Computed values

[transition-state theory on r2SCAN+rVV10] amorphous SiO2 surface bearing 4.1 OH groups per nm², reaction O-[C3H9Si]* + MoOF4 → O-MoOF3* + [C3H9Si]F at a full inhibitor layer of (dimethylamino)trimethylsilane (bound by SiMe3(NMe2) + H* → SiC3H9* + C2H7N; 2.8 per nm²), 1.45 nm² cell, gas at 10 Pa (remark: not checked against measurements; an unconfirmed saddle; one patch of a glass that a learned potential made; the separated products may be too high; the slab has a lower form; with estimated vibrations): log10 of the site-normalized net reaction rate in s⁻¹ at 250 °C, with competing channels neglected = -7.0, log10 of the site-normalized net reaction rate in s⁻¹ at 400 °C, with competing channels neglected = -5.6, log10 of the site-normalized net reaction rate in s⁻¹ at 550 °C, with competing channels neglected = -4.7
[transition-state theory on optB88-vdW//r2SCAN+rVV10] bare W(110), reaction MoCl5 → MoCl4* + Cl* at a full inhibitor layer of methanesulfonic acid (bound by MeSO3H → CH3SO3* + ½ H2; 6.1 per nm²), 1.48 nm² cell, gas at 10 Pa (remark: not checked against measurements; each molecule is taken to wait as the bound ion; from a constrained structure, not a true saddle; the adsorbed precursor is ionized, so this holds only at about one per cell; the final products' energy is unknown; with estimated vibrations): log10 of the site-normalized net reaction rate in s⁻¹ at 250 °C, with competing channels neglected = -33.2, log10 of the site-normalized net reaction rate in s⁻¹ at 400 °C, with competing channels neglected = -23.5, log10 of the site-normalized net reaction rate in s⁻¹ at 550 °C, with competing channels neglected = -19.2